CsCl-type RbI in Pm-3m, Cs substituting for Rb, 1 in 16 / PBEsol+D3 / calculated widest gap near the Fermi level: 3.443 eV / calculated gap between filled and empty levels: 3.443 eV [measured: undoped RbI (rocksalt, Fm-3m): band gap 6.1 eV]
ferruccite (NaBF4), (001) face, 3.5 Å film / PBEsol / ionization potential: 9.08 eV
orthorhombic BaCl2 in Pnma, (001) face, 18.7 Å film / PET-MAD-S 1.6 (machine-learned potential) / surface energy: 0.33 J/m²
Zr3TiN2 in Amm2, neutral Zr monovacancy (V_Zr) (site 1 of 2), 24-atom cell / RPBE / density of states within about 0.4 eV of the Fermi level: 0.636 states/eV per atom
Mg3S2Te in P3m1, Al atom occupying a Mg lattice site (Al_Mg) (next to 1 S and 3 Te), 1 in 12 / RPBE+D3 (remark: doubtful: it includes the strain energy of another functional's geometry) / substitution energy: 1.84 eV
Rb2Sc2Bi2S in I4/mmm, Sb atom occupying a Bi lattice site (Sb_Bi), 1 in 10 / SevenNet-l3i5 (machine-learned potential) / substitution energy: -0.38 eV
Au2AgSn in P-6m2, (11-20) face, 8.3 Å film / LDA / surface energy: 0.69 J/m²
Mg3NiC4 in Immm, (010) face, 6.5 Å film / SevenNet-0 (machine-learned potential) / surface energy: 1.00 J/m²
FeNi3ZnAl3 in P4mm / PBE (remark: without LO-TO splitting) / highest zone-center phonon frequency: 369 cm⁻¹
ZrSSe in P-3m1, sheet, 4 layers / PBE+D3(BJ) / cleavage energy: 0.42 J/m²
PVO4 in I-4 / PET-OMat-S (machine-learned potential) / lowest optical phonon at the zone centre (negative if imaginary): 106.4 cm⁻¹
Ta2N in P-3m1 / PET-OMat-S (machine-learned potential) / volume: 13.5 Å³ per atom